optB88-vdW//r²SCAN+rVV10 predicts that the reaction Mo(CO)6 → MoC6O6* (in which its C bonds to the surface's N) on clean (100) surface of TiN (simulation cell cross-section 1.16 nm²) (remark: r2SCAN+rVV10 missed its lab check on barriers) has an activation energy Ea referenced to the adsorbed state of 0.74 eV and a saddle-point energy relative to the isolated reactants of -0.59 eV.

ωB97M-V//r²SCAN+rVV10 predicts that the reaction [C4H9S]* + HfCl4 → Cl* + [C4H9S]HfCl3 at a full inhibitor layer of butanethiol (bound by BuSH + NH2* → C4H9S* + NH3; 3.8 per nm²), less one molecule per cell, on aminated monoclinic HfO₂(001) surface with 3.8 NH₂ and 3.8 OH groups per nm² (all in bridging sites) (simulation cell cross-section 1.06 nm²) (remark: not checked against measurements; in the adsorbed product the ligand only bridges to the surface; the slab has a lower form) has a reaction energy from the separated reactants to the adsorbed products of -1.61 eV.